Calculated properties

Crystal, Symmetry, System, Method, Remark, Result
gas-phase protolysis Pt(CH3)3Cp + N2H4 → Pt(NH2NH)(CH3)2Cp + CH4, -, -, ωB97M-V//ωB97X-D3(BJ), -, Eckart tunneling coefficient of the highest-lying transition state at 100 °C 8.8; Eckart tunneling coefficient of the highest-lying transition state at 200 °C 3.1; Eckart tunneling coefficient of the highest-lying transition state at 300 °C 2; Eckart tunneling coefficient of the highest-lying transition state at 400 °C 1.7
amorphous SiO2 with a surface OH concentration of 4.1 × 10¹⁴ cm⁻², -, "etch step (*O)SiF3 + HCl(g) + NH3(g) → *OH + NH3(g) + SiClF3(g) (HCl breaking the last Si-O back bond, with NH3 as the proton's relay; once the site has reacted with 2 HF), at the Si that starts bonded to F at 1.56, F at 1.57, F at 1.57 and O at 1.60 Å, whose 1.60 Å bond breaks, 1.45 nm² cell", r²SCAN+rVV10, "not checked against measurements; one patch of a glass that a learned potential made; one site of one small amorphous model; the surface is metastable, as it has a lower form", ΔE_rxn with reactants and products at infinite separation 0.35 eV
monoclinic (P21/c) ZrO2 with Sc on 12.5% of the cation sites and Mo on 6.25% of the cation sites, -, "stress-free, one quasi-random Zr26Sc4Mo2O64 cell", DFT (LDA), -, "tr(ε^S)/3 (static, relative) 20.9; smallest principal component of the clamped static dielectric tensor 16.8; intermediate principal static dielectric constant at constant strain 21.7; largest principal static relative permittivity ε^S 24.1"
cubic Al (aluminum), No. 225, "randomly distributed Zr_Al substitutional defects, 5.8 per 100 lattice sites", LDA on PBEsol geometries, -, N(E_F) 0.43 states/(eV atom)